{"compound": "monoclinic Ge4SSe3", "space_group": "Pm", "system": "+1.2% isotropic strain within the (001) plane", "method": "rev-vdW-DF2", "distance from selenium to the furthest atom in its first coordination sphere [angstrom]": 2.614, "out-of-plane strain normal to (001) [%]": -0.439}
{"compound": "orthorhombic SnGe3SSe3", "space_group": "Pmm2", "system": "uniaxially strained by -0.75% along [001]", "method": "PBEsol", "distance from selenium to the furthest atom in its first coordination sphere [angstrom]": 3.056}
{"compound": "monoclinic Cr3Se4", "system": "uniaxially strained by -0.8% along [010]", "method": "PBE", "distance from selenium to the furthest atom in its first coordination sphere [angstrom]": 2.649, "average lateral strain [%]": 0.225}
{"compound": "In6Se7", "space_group": "P21/m", "system": "-1.6% uniaxial strain along [010]", "method": "r²SCAN", "distance from selenium to the furthest atom in its first coordination sphere [angstrom]": 3.159, "average lateral strain [%]": 0.513}
{"compound": "Cd8SSeTe6", "space_group": "Pmm2", "system": "-1% biaxial strain in the (100) plane", "method": "PBE", "distance from selenium to the furthest atom in its first coordination sphere [angstrom]": 2.709, "out-of-plane strain normal to (100) [%]": 0.896}
{"compound": "orthorhombic Cu3NbSe2S2", "space_group": "Cmm2", "method": "r²SCAN", "distance from selenium to the furthest atom in its first coordination sphere [angstrom]": 2.481}
{"compound": "monoclinic Mn2SeTe", "space_group": "P2/m", "system": "uniaxially strained by +1.5% along [001]", "method": "r²SCAN", "distance from selenium to the furthest atom in its first coordination sphere [angstrom]": 2.859, "average lateral strain [%]": -0.320}
{"compound": "orthorhombic Mo2Se3Te", "space_group": "Pmm2", "method": "PBE+D3(BJ)", "distance from selenium to the furthest atom in its first coordination sphere [angstrom]": 2.542}
{"compound": "orthorhombic In4Se3", "space_group": "Pnnm", "system": "+2.4% isotropic strain within the (001) plane", "method": "PBEsol", "distance from selenium to the furthest atom in its first coordination sphere [angstrom]": 3.129, "out-of-plane strain normal to (001) [%]": -1.826}
{"compound": "orthorhombic NbWMo2Se8", "space_group": "Imm2", "system": "+1.5% isotropic strain within the (010) plane", "method": "PBE+D3(BJ)", "distance from selenium to the furthest atom in its first coordination sphere [angstrom]": 2.596, "out-of-plane strain normal to (010) [%]": -0.600}
{"compound": "monoclinic Pd3Bi2Se2", "space_group": "C2/m", "system": "+1% isotropic strain within the (100) plane", "method": "PBE", "distance from selenium to the furthest atom in its first coordination sphere [angstrom]": 2.487, "out-of-plane strain normal to (100) [%]": -1.155}
{"compound": "monoclinic AgGaSeTe", "space_group": "Cc", "system": "-2.4% isotropic strain within the (001) plane", "method": "PBEsol", "distance from selenium to the furthest atom in its first coordination sphere [angstrom]": 2.584, "out-of-plane strain normal to (001) [%]": 3.337}
{"compound": "monoclinic Mo3VS7Se", "space_group": "Cm", "system": "at 4 GPa", "method": "PBE+D3(BJ)", "distance from selenium to the furthest atom in its first coordination sphere [angstrom]": 2.494, "volumetric change [%]": -5.986}
{"compound": "Se2MoO9", "space_group": "Cmmm", "system": "at 9 GPa", "method": "PBEsol", "distance from selenium to the furthest atom in its first coordination sphere [angstrom]": 1.810, "volumetric change [%]": -5.938}
{"compound": "orthorhombic Hf3P2Se2S", "space_group": "Amm2", "method": "PBE", "distance from selenium to the furthest atom in its first coordination sphere [angstrom]": 2.629}
{"compound": "monoclinic W4S5Se3", "space_group": "Pm", "system": "+2% isotropic strain within the (001) plane", "method": "r²SCAN+D3(BJ)", "distance from selenium to the furthest atom in its first coordination sphere [angstrom]": 2.545, "out-of-plane strain normal to (001) [%]": -0.775}
{"compound": "orthorhombic Sn6S5Se", "space_group": "Amm2", "method": "PBEsol", "distance from selenium to the furthest atom in its first coordination sphere [angstrom]": 2.948}
{"compound": "orthorhombic Ba2YInSe5", "space_group": "Cmc21", "system": "+1.5% isotropic strain within the (001) plane", "method": "r²SCAN", "distance from selenium to the furthest atom in its first coordination sphere [angstrom]": 2.973, "out-of-plane strain normal to (001) [%]": -1.431}
{"compound": "monoclinic CsRbSc2Se4", "space_group": "C2/m", "system": "uniaxially strained by -1% along [001]", "method": "PBE", "distance from selenium to the furthest atom in its first coordination sphere [angstrom]": 2.780, "average lateral strain [%]": 0.245}
{"compound": "SnGe3Se3Te", "space_group": "Pm", "system": "-3% biaxial strain in the (001) plane", "method": "rev-vdW-DF2", "distance from selenium to the furthest atom in its first coordination sphere [angstrom]": 2.932, "out-of-plane strain normal to (001) [%]": 2.077}
{"compound": "monoclinic Mo4S5Se3", "space_group": "Pm", "system": "+0.8% isotropic strain within the (001) plane", "method": "PBE+D3(BJ)", "distance from selenium to the furthest atom in its first coordination sphere [angstrom]": 2.537, "out-of-plane strain normal to (001) [%]": -0.300}
{"compound": "Pb2SeTe", "space_group": "Pm", "system": "-3% biaxial strain in the (010) plane", "method": "r²SCAN", "distance from selenium to the furthest atom in its first coordination sphere [angstrom]": 3.176, "out-of-plane strain normal to (010) [%]": 2.072}
{"compound": "orthorhombic SnPb3Se4", "space_group": "Cmmm", "method": "PBE", "distance from selenium to the furthest atom in its first coordination sphere [angstrom]": 3.118}
{"compound": "monoclinic TaPt3S2Se6", "space_group": "Pm", "system": "+2% isotropic strain within the (010) plane", "method": "PBE+D3(BJ)", "distance from selenium to the furthest atom in its first coordination sphere [angstrom]": 3.148, "out-of-plane strain normal to (010) [%]": -0.860}